formula & symmetry & functional & bulk elastic modulus [GPa] \\
\hline
Ba2OPo & P4/nmm & DFT (r2SCAN) & 36 \\
Ti6InBi & Pm-3 & DFT (r2SCAN) & 116 \\